## Pd₃Ni₃AgAu₂In₆ [R3, No. 146]
DFT-r2SCAN results
average DOS within approximately ±0.4 eV of the Fermi level: 0.467 states/eV per atom
mixing enthalpy with respect to P3m1 PdNiAuIn₂ and P3m1 PdNiAgIn₂: 0.883 meV/atom

## Nb₂WMo₄ [R3m, No. 160], Sn_Nb (site 1 of 2), 1 in 8
DFT-HSE06 results
average DOS within approximately ±0.4 eV of the Fermi level: 0.423 states/eV per atom

## HfTi4NbN6 [Pm], neutral N vacancy (next to 1 Nb and 5 Ti), 24-atom cell
DFT-r2SCAN results
average DOS within approximately ±0.4 eV of the Fermi level: 0.412 states/eV per atom

## Ni₈PdAuSn₂ [P-1, No. 2]
AM05 results
average DOS within approximately ±0.4 eV of the Fermi level: 1.388 states/eV per atom

## Ca₄HfNb₃N₈ [R-3m, No. 166], Cᵢ×, 32-atom cell
DFT-r2SCAN results
average DOS within approximately ±0.4 eV of the Fermi level: 0.219 states/eV per atom

## Ca₄MgAu [F-43m, No. 216]
DFT-HSE06 results
average DOS within approximately ±0.4 eV of the Fermi level: 0.712 states/eV per atom

## Zr₂TaNbTe₈ [P-3m1, No. 164], V_Zr×, 36-atom cell
rVV10 results
average DOS within approximately ±0.4 eV of the Fermi level: 0.630 states/eV per atom

## Hf₂NiAl₃ [R-3m, No. 166], V_Ni×, 24-atom cell
LAK results
average DOS within approximately ±0.4 eV of the Fermi level: 0.724 states/eV per atom

## IrSn₂ [Fm-3m, No. 225]
DFT-PBEsol results
average DOS within approximately ±0.4 eV of the Fermi level: 0.443 states/eV per atom

## Zr2Ti2VN5 [R-3m], Na substituting for Zr, 1 in 8
r²SCAN+SOC results
remark: doubtful: the cells may differ in a second way, such as a distortion that only some of them made, so their differences needn't come from the stated change
average DOS within approximately ±0.4 eV of the Fermi level: 0.419 states/eV per atom

## MoTaS₄ [P-6m2, No. 187], P_S (next to 3 Mo), 1 in 16
rev-vdW-DF2 results
average DOS within approximately ±0.4 eV of the Fermi level: 0.485 states/eV per atom

## AuAl [Pnma, No. 62], Ag_Au, 12.5% Ag
DFT-r2SCAN results
remark: doubtful: the cells may differ in a second way, such as a distortion that only some of them made, so their differences needn't come from the stated change
average DOS within approximately ±0.4 eV of the Fermi level: 0.215 states/eV per atom